Simulation summary

Te2O3F2 [P-1], -1% biaxial strain in the (001) plane | r²SCAN+D4 | average volume per atom 14.2 Å3/atom
ordered Sr0.5Ca0.5IrFeSn2 [C222] | r2SCAN (remark: not the ground state) | formation energy from the elements -0.24 eV per atom
Ba2ScTaO6 [Fm-3m], on the lattice of Ba2FeTaO6 | r2SCAN | lowest optical phonon frequency at Γ (imaginary shown as negative) 107.8 cm-1
BaPdSb2 [Cmcm] | optPBE-vdW (remark: doubtful) | electronic DOS in a window of about ±0.2 eV centered on the Fermi energy 0.344 states/eV per atom
LaPtSi [I41md], -1.5% biaxial strain in the (001) plane, other dimensions held | HSE06 | lowest optical phonon frequency at Γ (imaginary shown as negative) 70.27 cm-1
PdNiGeSi [Pmc2_1] | SevenNet-0 (machine-learned potential) (remark: doubtful: it relaxed to a cell whose proportions differ from the given one's by over 8%) | VRH shear modulus G 30.64 GPa | Hill-averaged Young's modulus 85.69 GPa | Voigt-Reuss-Hill Poisson ratio ν_VRH 0.398 | longitudinal sound speed in the polycrystalline material 4.845 km s⁻¹ | transverse acoustic velocity vT in polycrystalline form 1.992 km s⁻¹ | θD from elastic constants 276.6 K
Ag4Pd4Ge [I4/mmm] | PBEsol (remark: without LO-TO splitting) | highest Γ-point phonon frequency 197 cm-1
Mg2SrS3 [P-3m1] | PBEsol | formation energy from the elements -1.67 eV per atom
Ag3BiTe4 [I4/mmm] | r²SCAN+SOC | computed band-gap energy 0.00 eV
WPtNi [I4mm] | r2SCAN | unit-cell parameter a 2.728 Å | lattice parameter c 11.10 Å | mass per unit volume 17.59 g/cm³ | mean nearest-neighbour (NN) spacing 2.608 Å
LiIrS2 [R-3m] | SOGGA | formation energy from the elements -0.71 eV per atom
barium sulfite (BaSO3) [P2_1/m] | PBEsol (remark: without LO-TO splitting) | highest Γ-point phonon frequency 929 cm-1
ordered Mg0.25Zn0.75Se0.75Te0.25 [Amm2], -1.5% biaxial strain in the (001) plane | HSE06 | computed band-gap energy 2.13 eV
HgMn3S2Te2 [R3m], on the lattice of HgZn3S2Te2 | r2SCAN | net spin moment 1.86 μB/atom
SrCo2Al9 [P6/mmm] | MACE-MPA-0 (machine-learned potential) | average volume per atom 17.6 Å3/atom
PbCd2SeTe2 [Cm], +1.5% uniaxial strain along [010] | r2SCAN | distance from Te to its farthest first-shell neighbor 3.104 Å | mean ε_trans -0.520 %
Ca3PbS4 [P4/mmm], at 2 GPa | PBEsol (remark: without LO-TO splitting) | highest Γ-point phonon frequency 283 cm-1
ordered Sc0.2Al0.8N [I-4m2] | MS0 | average volume per atom 11.2 Å3/atom
BeHgMg2Se4 [R3m] | evGW0@PBEsol | computed smallest direct gap 1.652 eV
HfIrCu [Cmcm], +1.6% biaxial strain in the (010) plane | HSE06 | average volume per atom 16.4 Å3/atom
ScRhGa [P-6m2] | PET-MAD-S 1.6 (machine-learned potential) (remark: without LO-TO splitting) | highest Γ-point phonon frequency 235 cm-1
TaW3 [Immm], +2% biaxial strain in the (001) plane, other dimensions held | r2SCAN (remark: without LO-TO splitting) | highest Γ-point phonon frequency 200 cm-1
FePd3 [I4/mmm] | OFR2 | computed band-gap energy 0.00 eV; vs experimental value: FePd3 (Pm-3m): band gap = 0 eV (a metal, no gap)
Ga4PAsSb2 [R3m], at 3 GPa | HSE06 (remark: doubtful) | computed smallest direct gap 0.207 eV